DFT-PBEsol run on Pt (Fm-3m), W on Pt's site (remark: this method missed its lab check) finished: triply degenerate eigenvalue of the elastic dipole tensor (> 0 for dilatation of the crystal) = 0.2 eV
DFT-r2SCAN run on monoclinic zirconium oxide (P21/c), Se on the O site, in its lowest form at each charge (remark: not checked against measurements) finished: V_rel (q = +2, EF = VBM) = 13.1 Å³, relaxation volume in charge state +2 with the Fermi level at the conduction band minimum = 13.3 Å³, rate of change of the formation energy with equibiaxial tensile strain in (001), charge +2, Fermi level at the top of the valence band = -177 meV/%, formation energy change per unit tensile strain under [100] uniaxial stress, q = +2, EF at the valence band maximum = -88 meV/%
r²SCAN ΔSCF on r²SCAN+rVV10 geometries run on Mo(110) surface with a 1/2 ML (2×1) oxygen overlayer in threefold sites, C atom (bonded to 3 H and C) of intact adsorbed EtSH, coverage 0.89 per nm² (remark: its lab check passed, but had no case like this; at best metastable, as a reacted form is lower; the hole is probably overscreened in this small cell) finished: carbon 1s electron binding energy below the Fermi level after calibration against a single experimental peak = 285.40 eV
r²SCAN+rVV10//rev-vdW-DF2 run on CH3OH(ads) → CH3O(ads) + H(ads) on Al-terminated γ-TiAl(110) (remark: the same calculation in rev-vdW-DF2 missed its lab check; the slab's lower magnetic state isn't used) finished: activation energy from the adsorbed reactant = 0.42 eV, ETS relative to the gas-phase reactant = -0.39 eV
ωB97M-V//ωB97X-D3(BJ) run on the gas-phase reaction HfI4 + cyclo[CH2SiH2CH2SiH2] → Hf(CH2SiH2CH2SiH2I)I3, second reactant: a molecular model of a carbosilane ring of two Si; surface modeled: a low-k organosilicate (remark: not checked against measurements; the new group bends back onto the metal, which a surface may not allow; the bond is only partly broken in the product) finished: molar reaction enthalpy ΔrH at T = 298 K = -20.1 kJ/mol, Gibbs free energy of the products relative to the reactants at 100 °C and 1 bar = 39.5 kJ/mol, Gibbs free energy of the products relative to the reactants at 200 °C and 1 bar = 56.2 kJ/mol, Gibbs free energy of the products relative to the reactants at 300 °C and 1 bar = 72.7 kJ/mol, Gibbs free energy of the products relative to the reactants at 400 °C and 1 bar = 89.1 kJ/mol
RPBE//r²SCAN+rVV10 run on (010) facet of YF3, reaction Y(NMe2)* + F* + Ga(NMe2)3(g) → Y(NMe2)2* + GaF(NMe2)2(g) at a top Y atom (originally bonded to 8 F), 1.66 nm² cell (remark: not checked against measurements; a state may be metastable) finished: reaction energy of the ligand's uptake = 1.35 eV
r²SCAN+rVV10 run on gadolinium-doped Hf0.5Zr0.5O2 in the polar Pca2_1 phase, Gd on 6.25% of cation sites with compensating V_O on 1.56% of O sites, (111) film at +2% biaxial strain, one quasi-random Hf15Zr15Gd2O63 cell, single domain, axis 1 the long one and 3 along the polarization as counted from fluorite finished: e33^clamped-ion = 0.57 C/m², e33^int = -2.05 C/m², clamped-ion elastic constant C33 = 411 GPa
DFT-r2SCAN run on Mn at the coincidence interface of Cu(111) with N-terminated wurtzite AlN(000-1), substituting on the most open Cu site, one solute atom per 0.72 nm², matched at 13:9 surface cells, rotated by 13.9°, AlN strained by -2.2% and -2.2% (remark: not checked against measurements; an idealized interface, with no sites tried inside the AlN) finished: energy change on moving the solute from a substitutional site in bulk Cu to the segregation site = -0.81 eV
LAK on r²SCAN geometries run on a-InGaZnO4 at a low density of 4.75 g/cm³, O atom (bonded to 1 In and 2 Ga; 3.40 Å from the defect) at an O vacancy (charge +2; the missing O was bonded to 2 Ga and 1 Zn; nearest metals Ga at 2.5 Å, Ga at 2.9 Å, Zn at 3.0 Å, Ga at 3.6 Å and In at 3.8 Å) (remark: such values missed their lab check; a learned potential made the glass) finished: C_Q(¹⁷O) = 3.89 MHz
DD-RSH-CAM run on Al7BN8 (Cm), As on B's site, an ordered alloy (remark: this charge state isn't settled) finished: shortest As–N separation, defect charge -4 = 1.97 Å, distance of the As atom from the lattice site, charge -4 = 0.24 Å
ωB97M-V/SMD//B3LYP-D4 run on third transition state in the aqueous cleavage of the Si-N bond of Si(NH2)2-NH in the ring Si(NH2)2NH(SiH2NH)2 (a cluster model of silicon nitride) by HF, 3 further explicit waters, etchant at 1 mol/L, associative path; at this point: H transfer finished: bond order (Wiberg) of the Si–N linkage to the departing fragment = 0.76, IAO partial charge of the central Si = 1.77 e, IAO atomic charge on the departing N atom = -1.19 e
PBEsol on r²SCAN+rVV10 geometries run on slab model of the monoclinic HfO2 (011) surface (P21/c, free-standing, 8 cation layers), with 1 H2O taken up on each face per 37 Å² cell (remark: the same calculation in r2SCAN+rVV10 missed its lab check) finished: surface energy σ (mean of both faces, relative to the crystal and free H2O at 0 K) = 0.70 J m-2, binding energy per adsorbed H2O relative to the pristine film (negative for favorable binding) = -2.181 eV
optB88-vdW on rev-vdW-DF2 geometries run on α-quartz SiO2(0001) with a surface concentration of geminal silanols of 9.7 × 10¹⁴ cm⁻², ordered monolayer of the silanetriol C11H26O3Si (O-H* + R-Si(OH)3 → O-Si(OH)2R* + H2O, R = undecyl) (remark: this kind of calculation missed its lab check; the silanes aren't cross-linked; at one density or more, includes a rearrangement of the surface) finished: surface density that minimises the energy per molecule, of the two values 3.25 and 4.87 = 4.87 molecules/nm²
scalar-relativistic r²SCAN run on pair of neutral Be and I atoms in vacuum, lowest electronic state found, classical scattering by the repulsive part of the potential, by centre-of-mass energy (remark: not checked against measurements; the basis may hold a barely bound electron too tightly) finished: MTCS at 3000 eV = 0.256 Å²
r²SCAN+rVV10 run on clean Si(001)-2×1, reaction Si3H8(g) → SiH(SiH3)2* + H* (dissociative adsorption) at the two atoms of one dimer (bare Si and bare Si), 2.36 nm² cell (remark: this method missed its lab check on barriers) finished: activation barrier relative to the adsorbed state = 0.28 eV, relative energy of the transition state (zero = separated reactants) = -0.50 eV, reverse barrier = 2.23 eV, energetic span of the reaction path (largest rise from any state to a later one) = 0.28 eV
transition-state theory on optB88-vdW//r²SCAN+rVV10 run on bare W(110), methoxo(methyl)bis(methylcyclopentadienyl)hafnium adsorbed on a full inhibitor layer of butylphosphonic acid (bound by BuPO3H2 → PC4H10O3* + ½ H2; 5.4 per nm²), less one molecule per cell,, 1.48 nm² cell (remark: not checked against measurements; the reference layer relaxed to a lower form; with estimated vibrations) finished: log10(k_des/s⁻¹) for molecular desorption at 150 °C = 9.8, log10(k_des/s⁻¹) for molecular desorption at 250 °C = 11.5, log10(k_des/s⁻¹) for molecular desorption at 350 °C = 12.6